Computed values

Q: What does VASP (PBEsol) give for AuIn2 (C1) at In richness 0.8?
A: The share of {100} facets is 9.58 %, the spread of the work function is 15 meV and the mean surface stress is 0.449 N/m.

Q: What does PBE surface energies in the Wulff construction give for TiN (B1) (N richness: 0.98)?
A: The share of {100} facets is 19.5 %.

Task: estimate the VASP (PBEsol) result for CuZn (B2) (Zn richness: 1).
Answer: share of {100} facets 19.9 %, share of the leading facets 77.2 %, spread of the work function 256 meV and mean surface stress 1.32 N/m